First-principles data

Si (elemental silicon), Sn$_\text{Si}$-C$_\text{i}$, charge -1, spin 1/2, about Cs symmetry, nucleus: Si with 4 Si at 2.33 to 2.36 Å, 3.72 Å from the atom with the most spin, mean of 2 alike by HSE06 (remark: probably depends on the cell's size) -> net spin on the atom (in its Voronoi cell) 0.028 electrons, net s spin on the atom (in its PAW sphere) 0.002 electrons, net p spin on the atom (in its PAW sphere) 0.006 electrons, net d spin on the atom (in its PAW sphere) 0.001 electrons